First-principles data

α-AlF3(01-12), six-coordinated site, reaction Al(TMEDA)* + 3 F* → Al vacancy + AlF3(TMEDA)(g) (TMEDA = tetramethylethylenediamine) at a top Al atom (originally bonded to 6 F), 1.92 nm² cell by r2SCAN+rVV10 (remark: not checked against measurements) → desorption energy (E_des) of the etch product 6.47 eV
CuAu-type In0.5Ga0.5As, Pt substitutional on Ga, In and Ga in alternate (001) planes (the real alloy is mostly random), charge -1, atom: In with 4 As at 2.63 to 2.65 Å, 4.1 Å from the defect by r2SCAN ΔSCF (remark: such values missed their lab check, which had only other elements; one k-point can split like atoms by about 0.3 eV) → ΔBE(In 3d) vs. defect-free bulk -0.29 eV, initial-state term of ΔE_B(In 3d) (defective minus perfect crystal) -0.25 eV, ΔE_B(In 3d) due to final-state effects (vs. the pristine host) -0.04 eV
corundum (Al2O3), Si substitutional on Al, net spin 1 μB at charge 0 and 0 μB at charge -1, in a metastable form at charge 0 by HSE (remark: it has rearranged away from the named sites; one charge is never the lowest (negative U); such values missed their lab check) → reorganization energy in charge state 0, from the optimized geometry of charge state -1 1.95 eV, mean number of phonons emitted (Huang–Rhys factor) on relaxing in charge state 0 from the charge -1 geometry 30, effective harmonic phonon energy of the q = 0 potential energy curve in the 0/-1 configuration coordinate diagram 59 meV, reorganization energy in charge state -1, from the optimized geometry of charge state 0 2.00 eV, mean number of phonons emitted (Huang–Rhys factor) on relaxing in charge state -1 from the charge 0 geometry 27, effective harmonic phonon energy of the q = -1 potential energy curve in the 0/-1 configuration coordinate diagram 69 meV
amorphous In-Ga-Zn oxide (In:Ga:Zn = 5:1:3), metal with a share of the trapped electrons at an O vacancy holding one H (charge -1; with two electrons trapped on metals) by LAK ΔSCF on r2SCAN geometries (remark: not checked against measurements; a learned potential made the glass; most sites may ionize in a larger cell; most sites are probably less stable than at charge +1) → Ga 2p ΔBE spread (1σ over the 4 selected sites that are Ga) 0.32 eV, In 3d ΔBE spread (1σ over the 30 selected sites that are In) 0.20 eV
amorphous In-Ga oxide (In:Ga = 1:1), Ga atom (bonded to 5 O; 3.74 Å from the defect) at an O vacancy (charge +2; the missing O was bonded to 3 Ga; nearest metals Ga at 2.0 Å, Ga at 2.2 Å, Ga at 2.3 Å, Ga at 3.2 Å and In at 3.5 Å) by r²SCAN (remark: not checked against measurements; a learned potential made the glass; without the cell's charged background, about 0.2 eV higher per unit of positive charge; with the core hole its sign may differ) → Ga 1s BE shift (initial state only) vs. mean Ga BE of the defect-free film -0.20 eV, defect-induced initial-state shift in the Ga 1s binding energy of the same atom 0.04 eV
amorphous mixed oxide of indium, gallium and zinc in the atomic proportions 3:2:1, O atom (bonded to 1 In and 2 Ga; 3.03 Å from the defect) at an O vacancy holding two H (charge 0; as two H on metals; the missing O was bonded to 2 In, 1 Ga and 1 Zn; nearest metals Zn at 1.7 Å, Ga at 2.0 Å, In at 2.8 Å, In at 2.8 Å and In at 3.2 Å) by HSE06 on r2SCAN geometries (remark: such values missed their lab check; a learned potential made the glass; includes a lasting rearrangement of the glass) → C_Q(¹⁷O) 6.52 MHz
c-Si, substitutional Au dopant complexed with Mn at an interstitial site, net spin 3 μB at charge +1 and 4 μB at charge 0 by HSE (remark: may be a broken-symmetry spin state) → generalised configuration coordinate offset ΔQ between the +1 and 0 charge states 1.48 amu^½ Å, peak atomic displacement for the +1/0 charge-state pair 0.08 Å
(B, Ta) co-doped anatase TiO2 (1 B_Ti + 1 Ta_Ti in 16 f.u.), lowest arrangement found, stress-free, space group P1, the ideal anatase cell's axes a ≤ b by r2SCAN+rVV10 (remark: this method missed its lab check; the cell is polar, so this may be a frozen ferroelectric's response) → frequency of the a-polarised soft phonon 262 cm⁻¹, soft-mode wavenumber along b 258 cm⁻¹, frequency of the soft mode polarized along c 313 cm⁻¹, soft-mode fraction of the ionic dielectric constant along a 0.16, soft-mode fraction of the ionic dielectric constant along b 0.32, proportion of the ionic dielectric response along c arising from the soft phonon 0.13
ZrSiO4 (I41/amd), Cr substitutional on Si by DD-RSH-CAM (remark: less sure for a partly filled d or f shell; this method missed its lab check) → ε(-/2-) − E_v 6.29 eV, E_c − ε(-/2-) 1.71 eV
amorphous mixed oxide of indium, gallium and zinc in the atomic proportions 1:4:1, H atom (neighbours In at 1.85 Å (which has 5 O), Ga at 1.86 Å (4 O); nearest O at 2.35 and 2.60 Å) at interstitial H (charge -1; as H on metal; nearest metals In at 1.9 Å, Ga at 1.9 Å, Zn at 2.6 Å, Ga at 2.8 Å and Zn at 3.1 Å) by HSE06 on r2SCAN geometries (remark: such values missed their lab check, which had only other elements; a learned potential made the glass; usually not the lowest form at this charge; includes a lasting rearrangement of the glass) → quadrupolar coupling C_Q(²H) 0.062 MHz, electric field gradient asymmetry parameter 0.14
monoclinic Ga2O3, P substitutional on O, on the O site with 4 Ga neighbours at a mean 2.01 Å, and after taking an electron on the O site with 3 Ga neighbours at a mean 1.87 Å, net spin 0 μB at charge +7 and 1 μB at charge +6 by HISS (remark: it has rearranged away from the named sites; the same atoms are lower as another defect; one charge is never the lowest (negative U); an unsure charge correction; such values missed their lab check) → reorganization energy in charge state +7, from the optimized geometry of charge state +6 2.65 eV
gaseous HiPr-fmd, name: N,N'-diisopropylformamidine by G0W0@ωB97X-D3(BJ)//ωB97X-D3(BJ) → E_B of occupied level 1 (numbered from the HOMO, degenerate levels grouped) 8.4 eV, E_B of occupied level 2 (numbered from the HOMO, degenerate levels grouped) 9.3 eV, E_B of occupied level 3 (numbered from the HOMO, degenerate levels grouped) 11.4 eV, E_B of occupied level 4 (numbered from the HOMO, degenerate levels grouped) 11.9 eV, E_B of occupied level 5 (numbered from the HOMO, degenerate levels grouped) 12.3 eV, E_B of occupied level 6 (numbered from the HOMO, degenerate levels grouped) 12.9 eV